Calculated properties

gas-phase dissociation SiMe(OMe) → SiMe + OCH3 by r2SCAN-D4//ωB97X-D3(BJ) (remark: not checked against measurements) → 0 K bond dissociation energy 4.46 eV
amorphous InGaZnO4 surface with OH at an areal density of 6.9 nm⁻², surface Ga atom (bonded to H and 3 O; 1.0 Å below the adsorbate-free surface's top heavy atom) beside reacted B2H6 (split into B2H5 (on O) and H (on Ga)), coverage 0.86 per nm² by HSE06 ΔSCF on r2SCAN+rVV10 geometries (remark: its lab check passed, but had no case like this; one small patch, and a learned potential made the glass; the surface is metastable, as it has a lower form; other products may be lower) → EB(Ga 2p3/2) − EB(substrate Ga 2p3/2) 0.22 eV
clean Si(100)-p(2×2) surface with asymmetric dimers, Si atom (bonded to 4 I) of intact adsorbed SiI4, coverage 0.85 per nm² by r2SCAN ΔSCF on r2SCAN+rVV10 geometries (remark: its lab check passed, but had no case like this; at best metastable, as a reacted form is lower) → Si 2p3/2 CLS in the initial-state approximation, relative to the substrate peak 2.99 eV
an adatom of Se on free-standing monolayer InSe by r2SCAN+rVV10 + spin-orbit coupling (remark: the same atoms are lower as another defect; such values missed their lab check) → acceptor level (0/-1) above Ev 2.36 eV, acceptor level (0/-1) below Ec -0.31 eV, absolute (0/-1) transition level (vacuum level = 0) -3.88 eV
adsorbate-free Si(001)-(2×1), reaction C2H2(g) → C2H2* (addition to dangling bonds; one C atom bonds to each site) at the two atoms of one dimer (bare Ge and bare Ge), 2.36 nm² cell by r2SCAN+rVV10 → TS bond distance C-Ge, shorter of the two bonds formed in the reaction 2.11 Å, TS bond distance C-Ge, longer of the two bonds formed in the reaction 2.92 Å, lower limit of the transition-state imaginary frequency 197 cm-1
a-SiO2 slab with 4.1 surface OH per nm², reaction O-H* + Hf(MeCp)2Me2 → O-Hf(MeCp)2Me* + CH4 (Hf(MeCp)2Me2 = dimethylbis(methylcyclopentadienyl)hafnium) at a full inhibitor layer of bis(dimethylamino)dimethylsilane (bound by SiMe2(NMe2)2 + H* → SiC4H12N* + C2H7N; 2.1 per nm²), less one molecule per cell,, 1.45 nm² cell by optB88-vdW//r2SCAN+rVV10 (remark: not checked against measurements; one patch of a glass that a learned potential made; the reference layer relaxed to a lower form; the slab has a lower form) → transition-state energy relative to the separated reactants -0.33 eV, activation barrier from the adsorbed state 0.90 eV, change in transition-state energy due to the inhibitor (inhibited − uninhibited, most favorable site on each) 0.45 eV, final-state energy with products adsorbed, relative to reactants at infinite separation -2.35 eV, reaction energy between isolated reactants and isolated products -2.37 eV
HfO2 in the orthorhombic Pbcn structure, clamped to the polar phase's (001) plane at +2% biaxial strain, in its own lowest orientation by DFT (LDA) (remark: not checked against measurements) → pseudocubic lattice parameter, shortest axis 5.077 Å, intermediate pseudocubic lattice parameter 5.286 Å, max(apc, bpc, cpc) 5.470 Å
a-In–Ga–Zn–O with cation ratio In:Ga:Zn = 2:1:1, Zn atom (bonded to 4 O; 2.85 Å from the defect) at interstitial H (charge -1; as H on metal; nearest metals Zn at 1.6 Å, In at 2.0 Å, In at 2.4 Å, Zn at 2.8 Å and Ga at 3.7 Å) by DFT-r2SCAN (remark: such values missed their lab check; a learned potential made the glass; usually not the lowest form at this charge; includes a lasting rearrangement of the glass) → ⁶⁷Zn quadrupole coupling C_Q (eQV_zz/h) 20.3 MHz, ηQ 0.39
gas-phase reaction SnEt4 + H2S → SnEt3(SH) + C2H6 by r2SCAN-D4//PBE0-D3(BJ) (remark: not checked against measurements) → enthalpy of reaction at 298 K -102.0 kJ mol⁻¹
bare tungsten(110), reaction MoCl5 → MoCl4* + Cl* at a full inhibitor layer of trimethylamine (bound by NMe3 → C3H8N* + ½ H2; 3.4 per nm²), less one molecule per cell,, 1.48 nm² cell, gas at 10 Pa by transition-state theory on optB88-vdW//r2SCAN+rVV10 (remark: not checked against measurements; an unconfirmed saddle; other bonds change too; with estimated vibrations) → log10 of the net rate per site in s⁻¹ at 250 °C, ignoring competing reactions 4.1, log10 of the net rate per site in s⁻¹ at 400 °C, ignoring competing reactions 4.1, log10 of the net rate per site in s⁻¹ at 550 °C, ignoring competing reactions 4.0
S impurity at the Σ9 (221)[1-10] symmetric tilt grain boundary in face-centered cubic Rh, one solute atom per 0.87 nm² by DFT-r2SCAN (remark: not checked against measurements; the host has moments that may be an artifact) → solute energy at the most stable free-surface site on either side of the fracture, relative to substitutional solution in bulk Rh (negative = segregates) -3.52 eV
Al2O3 on the Ga-terminated GaAs(001) surface, Al atom (bonded to 5 O at 1.81 to 1.96 Å; 6.6 Å into the amorphous Al2O3 from the interface) in a stack by PBEsol ΔSCF on HSE06 geometries (remark: atoms' shifts narrowly missed their lab check; one small model of the interface; the frozen core made Al's shifts 12% off in test molecules) → Al 2p binding energy shift relative to the average inside the amorphous Al2O3 0.36 eV, initial-state ΔBE(Al 2p) vs. mean line in the a-Al2O3 interior 0.35 eV, total minus initial-state Al 2p core-level shift (both relative to the mean line inside the amorphous Al2O3) 0.01 eV